compound & case & theory & remark & result \\
\hline
exchange reaction SiHCl$_3$(g) + Zn(C$_2$H$_5$)$_2$(g) → SiCl$_3$CH$_2$CH$_3$(g) + ZnH(C$_2$H$_5$)(g) & - & PW6B95-D3(BJ) on a saddle from the learned potential OrbMol-v2 & not checked against measurements; DFT didn't confirm this saddle & singlet TS electronic energy with respect to the isolated reactants 267.8 kJ mol⁻¹ \\
the gas-phase insertion Al(CH3)2Cl + SiF2 → Al(SiF2CH3)(CH3)Cl & - & r2SCAN-D4 on a saddle from the learned potential OrbMol-v2 & not checked against measurements; DFT didn't confirm this saddle & singlet TS electronic energy with respect to the isolated reactants -47.9 kJ mol⁻¹ \\
SiH$_2$Cl$_2$ + OH → SiHCl$_2$ + H$_2$O (abstraction, gas phase) & - & PBE0-D3(BJ) on a saddle from the learned potential OrbMol-v2 & not checked against measurements; DFT didn't confirm this saddle & relative electronic energy of the doublet TS (separated reactants = 0) -10.6 kJ mol⁻¹ \\
gas-phase oxidative addition Ru(cymene) + H2 → RuH2(cymene) & cymene: p-cymene & PBE0-D3(BJ) on a saddle from the learned potential OrbMol-v2 & not checked against measurements; DFT didn't confirm this saddle & transition-state electronic energy relative to the separated reactants (triplet path, step 1 of 2) -11.6 kJ/mol \\
gas-phase addition of CH$_3$OH to MoO$_2$F$_2$ to form Mo(OHCH$_2$O)(OH)F$_2$ & - & PBE0-D3(BJ) on a saddle from the learned potential OrbMol-v2 & not checked against measurements; DFT didn't confirm this saddle & singlet TS electronic energy with respect to the isolated reactants 258.4 kJ mol⁻¹ \\
gas-phase CH$_3$CH$_2$I activation by CuCl through oxidative addition to yield Cu(C$_2$H$_5$)ClI & - & r2SCAN-D4 on a saddle from the learned potential OrbMol-v2 & not checked against measurements; DFT didn't confirm this saddle; backside and radical paths weren't searched & singlet TS electronic energy with respect to the isolated reactants -107.9 kJ mol⁻¹ \\
gas-phase oxidative-addition pathway from PtCl₂(CO)₂ + CH₃CH₂I to Pt(C₂H₅)Cl₂I(CO)₂ & - & PW6B95-D3(BJ) on a saddle from the learned potential OrbMol-v2 & not checked against measurements; DFT didn't confirm this saddle; backside and radical paths weren't searched & singlet TS electronic energy with respect to the isolated reactants 197.1 kJ mol⁻¹ \\